At the DFT-HSE06 level, Te substituting for Se in La4PtSeS2 (P2/m) (1 in 4) shows a substitution energy E_sub of 1.09 eV.
At the DFT-HSE06 level, Sb_S in triclinic K2 O3 S1 W1 (P-1) (1 in 4) shows a substitution energy E_sub of 3.42 eV.
According to PET-OMat-S (machine-learned potential), Bi substituting for Sb (next to 2 Mo, 3 Sb and 1 V) in VMoSb4 (Cm) (1 in 24) has a substitution energy E_sub of 0.69 eV.
According to MS1, Sb_Cd in cubic cadmium selenide (CdSe) (Fm-3m) (1 in 16) (remark: doubtful: it includes the strain energy of another functional's geometry) has a substitution energy E_sub of 0.27 eV.
At the DFT-r2SCAN level, Bi substituting for Te in VPt2Se4Te2 (C2/m) (1 in 6) (remark: doubtful: it includes the strain energy of another functional's geometry) shows a substitution energy E_sub of 0.32 eV.
According to r2SCAN+D3(BJ), Au_Cd (next to 4 S) in tetragonal ordered Mg0.4Cd0.6S0.8Te0.2 (I-4m2) (1 in 15) (remark: doubtful: it includes the strain energy of another functional's geometry) has a substitution energy E_sub of 2.80 eV.
At the DFT-HSE06 level, N_C in hexagonal Al1 C2 Nb4 Zn1 (P-6m2) (1 in 8) shows a substitution energy E_sub of -0.63 eV.
At the DFT-r2SCAN level, Na substituting for In in InGaZnO4 (R3m) (1 in 7) shows a substitution energy E_sub of 4.39 eV.